ZnY4Se3 (100) (I4/mmm)
functional: DFT (r2SCAN)
surface energy: 0.69 J/m2